Computed values

| Compound | Case | Method | Remark | Result |
|---|---|---|---|---|
| scission of the B–O bond in the borosilicate glass model cluster B(OH)₂-OSi(OH)₃ by aqueous H₂PO₄⁻ | 3 further explicit waters, etchant at 1 mol/L, associative path | ωB97M-V/SMD//B3LYP-D4 | this method missed its lab check; in ωB97M-V/SMD it lies below a neighboring minimum, so is no barrier from that side | ΔG(separated reactants → TS2) at 25 °C (H transfer) 33.3 kJ/mol; Gibbs free energy of TS3 (B-O bond cleavage) relative to the separated reactants at 25 °C 32.3 kJ/mol |
| reaction of the F⁻ anion with the silicon nitride model compound Si(OH)₃-NHSiH₃ to break the Si–N bond under aqueous conditions | 1 further explicit water, etchant at 1 mol/L, associative path | PBE0-D3(BJ)/SMD//B3LYP-D4 | this method missed its lab check; in ωB97M-V/SMD it lies below a neighboring minimum, so is no barrier from that side; with so few waters the separated reactants lie too high, so the etchant seems too reactive | ΔG(separated reactants → TS2) at 25 °C (H transfer) 29.3 kJ/mol; G(TS3, Si-N breaking + H transfer) − G(separated reactants) at 25 °C 28.5 kJ/mol |
| wet-etch reaction in which aqueous HF₂⁻ breaks the Si-Si bond of silicon modeled as a Si(SiH₃)₂(OH)-SiH₃ cluster | 4 further explicit waters, etchant at 1 mol/L, associative path | LC-ωPBE-D3(BJ)/SMD//B3LYP-D4 | this method missed its lab check; no saddle was found, so a constrained structure stands in for it | ΔG(separated reactants → TS2) for Si–Si bond cleavage at 25 °C 91.4 kJ/mol |
| F⁻-induced V–O bond scission in the V₂O₅ model cluster VO(OH)₂-OVO(OH)₂ in water | 3 further explicit waters, etchant at 1 mol/L, a path on which the metal first binds the new group | ωB97M-V/C-PCM//B3LYP-D4 | this method missed its lab check; in ωB97M-V/SMD it lies below a neighboring minimum, so is no barrier from that side; includes the metal's uptake of water; the metal may hold too few waters; forms with a further bridge, which can be much lower, were left out | G(TS2, 2 H transfers) − G(separated reactants) at 25 °C 4.1 kJ/mol |
| aqueous-phase rupture of the Si–O linkage in Si(OH)₂F-OSi(OH)₃, a cluster mimicking SiO₂, by HF₂⁻ in the presence of NH₄⁺ | 3 further explicit waters, etchant at 1 mol/L, its parts already together, associative path | LC-ωPBE-D3(BJ)/SMD//B3LYP-D4 | this method missed its lab check; in ωB97M-V/SMD it lies below a neighboring minimum, so is no barrier from that side | G(TS2, 2 H transfers) − G(separated reactants) at 25 °C 41.0 kJ/mol |
| the aqueous cleavage of the Si-N bond of Si(OH)3-NHSiH3 (a cluster model of silicon nitride) by water (helped by NH3) | 3 further explicit waters, etchant at 1 mol/L, associative path | PBE0-D3(BJ)/SMD//B3LYP-D4 | this method missed its lab check; in ωB97M-V/SMD it lies below a neighboring minimum, so is no barrier from that side | ΔG(separated reactants → TS2) at 25 °C (H transfer) 49.6 kJ/mol; ΔG‡ of TS4 (Si–N bond scission) measured from the separated reactants at 25 °C 33.4 kJ/mol |
| F⁻-induced Si–N bond scission in the SiCN model cluster Si(NH₂)₃-NHCH₃ in water | 3 further explicit waters, etchant at 1 mol/L, associative path | ωB97M-V/C-PCM//B3LYP-D4 | this method missed its lab check; in ωB97M-V/SMD it lies below a neighboring minimum, so is no barrier from that side | ΔG(separated reactants → TS2) at 25 °C (H transfer) 55.9 kJ/mol |
| aqueous-phase reaction of HF plus H₃PO₄ with the low-k SiCOH model cluster Si(CH₃)(OH)₂–OSiH₃ that breaks the Si–O bond | 3 further explicit waters, etchant at 1 mol/L, its parts already together, associative path | LC-ωPBE-D3(BJ)/SMD//B3LYP-D4 | this method missed its lab check; in ωB97M-V/SMD it lies below a neighboring minimum, so is no barrier from that side | ΔG(separated reactants → TS2) at 25 °C (H transfer) 54.5 kJ/mol; Gibbs free energy of TS3 (Si-O bond cleavage) relative to the separated reactants at 25 °C 59.5 kJ/mol |
| aqueous Si-O scission with HF as the etching species (Si(OSiH₃)₂(OH)-OSiH₃ cluster for SiO₂) | 3 further explicit waters, etchant at 1 mol/L, associative path | PBE0-D3(BJ)/SMD//B3LYP-D4 | this method missed its lab check; in ωB97M-V/SMD it lies below a neighboring minimum, so is no barrier from that side | ΔG(separated reactants → TS2) at 25 °C (H transfer) 46.8 kJ/mol; Gibbs free energy of TS3 (Si-O bond cleavage) relative to the separated reactants at 25 °C 49.7 kJ/mol |
| oxidation of the Ge–Te bond in the GeTe cluster model GeH₂(OH)-TeGeH₃ by Br₂ in aqueous solution | 3 further explicit waters, etchant at 1 mol/L, multistep oxidation | r2SCAN-D4/SMD//B3LYP-D4 | this method missed its lab check; the vibrations don't confirm a saddle | Gibbs energy of the second transition state relative to the separated reactants (Ge-O forms, Ge-Te breaks and Br-Br breaks, 25 °C) -62.0 kJ/mol |
| the aqueous cleavage of the Si-O bond of Si(OSiH3)2(CH3)-OSiH3 (a cluster model of a low-k organosilicate) by water | 3 further explicit waters, in pure water, associative path | DLPNO-CCSD(T)/CBS//B3LYP-D4 plus ωB97M-V/SMD solvation | this method missed its lab check; in ωB97M-V/SMD it lies below a neighboring minimum, so is no barrier from that side | ΔG(separated reactants → TS2) at 25 °C (H transfer) 117.7 kJ/mol |
| the aqueous cleavage of the Ga-As bond of GaCl2(H2O)-AsH2 (a cluster model of GaAs) by OH⁻ | 3 further explicit waters, etchant at 1 mol/L, hydrolysis | ωB97M-V/C-PCM//B3LYP-D4 | this method missed its lab check; in ωB97M-V/SMD it lies below a neighboring minimum, so is no barrier from that side; includes the metal's uptake of water; the metal may hold too few waters | ΔG(separated reactants → TS2) at 25 °C (H transfer) -4.0 kJ/mol |